| Crystal | Symmetry | System | lab value | Method | Remark | Computed bandgap energy [eV] |
|---|---|---|---|---|---|---|
| ZrW2TiSi4 | Pmm2 | - | - | LDA | - | 0.0 |
| SnSiS2Se2 | - | sheet, -1.2% biaxial strain in its plane | - | PBEsol+SOC | doubtful: the gap is so narrow that the bands may be crossed or inverted | 0.0 |
| tetragonal Ca$_3$H$_2$I$_4$ | I4/mmm | pressure: 1.5 GPa | - | PBE0@PBE | - | 4.3 |
| monoclinic AgCu$_5$I$_6$ | Pm | +0.75% uniaxial strain parallel to [010] | - | PBE+D3+SOC | - | 1.1 |
| SnSb$_2$Te$_4$ | - | two-dimensional structure | - | HSE03 | - | 0.7 |
| orthorhombic In$_3$P$_2$Sb | F222 | - | - | PBE | - | 0.0 |
| tetragonal CaMgF$_4$ | P4/mmm | - | - | PBE | - | 6.1 |
| beta-cristobalite silicon dioxide | Fd$\bar{3}$m | - | SiO2 (amorphous, fused silica): band gap = 9.0 eV (298 K) | HSE06 | - | 7.1 |
| HfSnS$_2$Se$_2$ | - | two-dimensional structure, uniaxial Δa/a$_0$ = +0.5%, with a the shortest lattice vector | - | HSEsol | - | 0.3 |
| L10 FePt | P4/mmm | +1.6% biaxial strain in the (001) plane, other dimensions held | - | r²SCAN | - | 0.0 |
| rhombohedral Mg$_4$TeSe$_3$ | R3m | - | - | RPBE | - | 1.6 |
| CuCd2ZnO4 | P3m1 | - | - | PW91 | - | 0.0 |
| tetragonal ThTc$_2$Si$_2$ | I4/mmm | biaxial ε$_∥$ = +1.6%, (001) plane | - | r²SCAN | - | 0.0 |
| monoclinic PtCo$_3$GeSi$_3$ | Pm | - | - | vdW-DF-cx | - | 0.0 |
| Co5MnO12 | C2/m | - | - | PBE+D3(BJ) | - | 0.0 |
| monoclinic LuZrPtAu$_3$ | Cm | pressure: 4 GPa | - | r²SCAN | - | 0.0 |